{"compound": "1T-CrTe2", "system": "2D form, 2 layers", "method": "rVV10", "density of states within about 0.2 eV of the Fermi level [states/eV per atom]": 0.632, "spin polarisation near the Fermi level [%]": 47.80, "largest spin moment on one atom [μB]": 2.675}
{"compound": "zirconium hafnium nitride ZrHfN2", "space_group": "P4/mmm", "system": "(110) surface, 6.8 Å film", "method": "DFT-LDA", "remark": "doubtful", "density of states within about 0.2 eV of the Fermi level [states/eV per atom]": 0.318}
{"compound": "L12 Co3Pt", "system": "(111) surface, 8.3 Å film", "method": "r2SCAN meta-GGA", "density of states within about 0.2 eV of the Fermi level [states/eV per atom]": 0.946, "spin polarisation near the Fermi level [%]": -74.23, "largest spin moment on one atom [μB]": 2.000}
{"compound": "intermetallic Pd2Ni3", "space_group": "C2/m", "system": "(100) surface, 7.4 Å film", "method": "GGA-PBE", "density of states within about 0.2 eV of the Fermi level [states/eV per atom]": 1.690, "spin polarisation near the Fermi level [%]": -80.72, "largest spin moment on one atom [μB]": 0.868}
{"compound": "SnGeH", "system": "2D form", "method": "GGA-PBEsol", "density of states within about 0.2 eV of the Fermi level [states/eV per atom]": 0.026}
{"compound": "tantalum niobium carbide Ta2NbC3", "space_group": "Immm", "system": "(001) surface, 14.2 Å film", "method": "DFT-LDA", "density of states within about 0.2 eV of the Fermi level [states/eV per atom]": 0.418}
{"compound": "NaCl-type AlAs", "method": "GGA-PBE", "density of states within about 0.2 eV of the Fermi level [states/eV per atom]": 0.399, "mean Fermi velocity [10⁵ m/s]": 7.529}
{"compound": "InAlNSb", "space_group": "P3m1", "method": "GGA-PBE", "density of states within about 0.2 eV of the Fermi level [states/eV per atom]": 0.227}
{"compound": "Ta2CuAl", "space_group": "Pmmm", "method": "DFT-LDA", "density of states within about 0.2 eV of the Fermi level [states/eV per atom]": 0.544, "mean Fermi velocity [10⁵ m/s]": 3.819}
{"compound": "Ge2P2Te", "space_group": "P-3m1", "system": "2D form, 3 layers", "method": "PBE+D3(BJ)", "density of states within about 0.2 eV of the Fermi level [states/eV per atom]": 0.408}
{"compound": "IrTe2", "system": "(100) film, about 10 Å thick, with Se for the outermost Te", "method": "WC", "density of states within about 0.2 eV of the Fermi level [states/eV per atom]": 0.679}
{"compound": "silver sulfide AgS", "space_group": "C2/c", "method": "PW91", "density of states within about 0.2 eV of the Fermi level [states/eV per atom]": 0.384, "mean Fermi velocity [10⁵ m/s]": 5.728}